Simulation summary

DyIrSi₃ in I4mm, tetragonal | DFT-r2SCAN | shear modulus: 65.5 GPa | Young's modulus: 170 GPa | Poisson ratio: 0.30 | density: 8.59 g/cm³ | hydrostatic bulk modulus: 140 GPa | universal anisotropy index: 0.06
CeI₂F in P6₃/mmc, hexagonal | r2SCAN+rVV10 | field gradient Vzz (I): 7.65 ×10²¹ V/m² | field gradient's asymmetry (I): 0.09 | quadrupole coupling size (I): 127 MHz | highest NQR line (I): 38.1 MHz | field gradient Vzz (F): -5.51 ×10²¹ V/m² | field gradient's asymmetry (F): 0.03
Co₃Al₂Si₃ in P1̄, triclinic | DFT-r2SCAN | mean Bader charge (Co): -1.33 e | mean Bader charge (Al): 1.99 e | mean Bader charge (Si): 0.01 e
double perovskite Y₂NiRuO₆ | DFT-HSE06 | sizes of the largest moments within atomic spheres (Ni): 1.67 μB | sizes of the largest moments within atomic spheres (Ru): 1.13 μB